Simulation summary

Task: estimate the r2SCAN result for rhombohedral MgSSc$_2$ (space group R$\bar{3}$m, No. 166).
Answer: mean atoms-in-molecules (AIM) basin volume for Sc 14.9 Å^3, mean atoms-in-molecules (AIM) basin volume for Mg 32.3 Å^3 and mean atoms-in-molecules (AIM) basin volume for S 23.9 Å^3

Q: What does r2SCAN give for hexagonal GaInMg (space group P$\bar{6}$2m, No. 189)?
A: The mean atoms-in-molecules (AIM) basin volume for Mg is 7.3 Å^3, the mean atoms-in-molecules (AIM) basin volume for In is 27.4 Å^3 and the mean atoms-in-molecules (AIM) basin volume for Ga is 29.5 Å^3.

Task: estimate the r²SCAN+rVV10 result for monoclinic AcKS$_4$Sn (space group P2$_1$/m, No. 11).
Answer: mean atoms-in-molecules (AIM) basin volume for K 22.0 Å^3, mean atoms-in-molecules (AIM) basin volume for Ac 24.8 Å^3, mean atoms-in-molecules (AIM) basin volume for Sn 17.5 Å^3 and mean atoms-in-molecules (AIM) basin volume for S 34.3 Å^3

Task: estimate the r2SCAN result for tetragonal MnNiZn$_2$ (space group I4/mmm, No. 139).
Answer: mean atoms-in-molecules (AIM) basin volume for Mn 11.7 Å^3, mean atoms-in-molecules (AIM) basin volume for Ni 13.5 Å^3 and mean atoms-in-molecules (AIM) basin volume for Zn 12.9 Å^3

Task: estimate the r2SCAN result for orthorhombic AgGaSc (space group Imm2, No. 44).
Answer: mean atoms-in-molecules (AIM) basin volume for Sc 12.0 Å^3, mean atoms-in-molecules (AIM) basin volume for Ag 23.1 Å^3 and mean atoms-in-molecules (AIM) basin volume for Ga 20.3 Å^3

Q: What does r2SCAN give for EuCu4P3 (space group P4/mmm)?
A: The mean atoms-in-molecules (AIM) basin volume for Eu is 17.3 Å^3, the mean atoms-in-molecules (AIM) basin volume for Cu is 12.2 Å^3 and the mean atoms-in-molecules (AIM) basin volume for P is 17.8 Å^3.

Q: What does r²SCAN+rVV10 give for orthorhombic PaS$_4$Sr$_2$ (space group Pbam, No. 55)?
A: The mean atoms-in-molecules (AIM) basin volume for Sr is 19.2 Å^3, the mean atoms-in-molecules (AIM) basin volume for Pa is 20.4 Å^3 and the mean atoms-in-molecules (AIM) basin volume for S is 32.4 Å^3.

Q: What does r2SCAN give for monoclinic As$_4$Mn$_2$Ti (space group C2/m, No. 12)?
A: The mean atoms-in-molecules (AIM) basin volume for Ti is 10.2 Å^3, the mean atoms-in-molecules (AIM) basin volume for Mn is 11.2 Å^3 and the mean atoms-in-molecules (AIM) basin volume for As is 24.3 Å^3.

Task: estimate the r2SCAN result for Sc3Ru5Si2 (space group P4/mbm).
Answer: mean atoms-in-molecules (AIM) basin volume for Sc 10.3 Å^3, mean atoms-in-molecules (AIM) basin volume for Ru 20.7 Å^3 and mean atoms-in-molecules (AIM) basin volume for Si 9.9 Å^3

Q: What does r²SCAN+rVV10 give for tetragonal Br$_4$CsInSn (space group I4mm, No. 107)?
A: The mean atoms-in-molecules (AIM) basin volume for Cs is 41.1 Å^3, the mean atoms-in-molecules (AIM) basin volume for In is 37.5 Å^3, the mean atoms-in-molecules (AIM) basin volume for Sn is 22.3 Å^3 and the mean atoms-in-molecules (AIM) basin volume for Br is 42.1 Å^3.

Task: estimate the r²SCAN+rVV10 result for monoclinic La$_3$NSb$_3$ (space group C2/m, No. 12).
Answer: mean atoms-in-molecules (AIM) basin volume for La 23.6 Å^3, mean atoms-in-molecules (AIM) basin volume for Sb 39.2 Å^3 and mean atoms-in-molecules (AIM) basin volume for N 15.4 Å^3

Task: estimate the r2SCAN result for cubic CoNbZn$_2$ (space group F$\bar{4}$3m, No. 216).
Answer: mean atoms-in-molecules (AIM) basin volume for Nb 14.4 Å^3, mean atoms-in-molecules (AIM) basin volume for Co 14.3 Å^3 and mean atoms-in-molecules (AIM) basin volume for Zn 12.9 Å^3

Task: estimate the r²SCAN+rVV10 result for orthorhombic Sb$_4$Sc$_5$Te (space group Immm, No. 71).
Answer: mean atoms-in-molecules (AIM) basin volume for Sc 12.2 Å^3, mean atoms-in-molecules (AIM) basin volume for Sb 38.1 Å^3 and mean atoms-in-molecules (AIM) basin volume for Te 37.8 Å^3

Q: What does r²SCAN+rVV10 give for rhombohedral GaGeSb (space group R$\bar{3}$m, No. 166)?
A: The mean atoms-in-molecules (AIM) basin volume for Ga is 20.6 Å^3, the mean atoms-in-molecules (AIM) basin volume for Ge is 24.9 Å^3 and the mean atoms-in-molecules (AIM) basin volume for Sb is 34.2 Å^3.

Q: What does r2SCAN give for cubic FeP$_3$ (space group Im$\bar{3}$, No. 204)?
A: The mean atoms-in-molecules (AIM) basin volume for Fe is 10.2 Å^3 and the mean atoms-in-molecules (AIM) basin volume for P is 16.2 Å^3.

Task: estimate the r²SCAN+rVV10 result for tetragonal PoSnZr (space group P4/nmm, No. 129).
Answer: mean atoms-in-molecules (AIM) basin volume for Zr 16.5 Å^3, mean atoms-in-molecules (AIM) basin volume for Sn 25.8 Å^3 and mean atoms-in-molecules (AIM) basin volume for Po 34.2 Å^3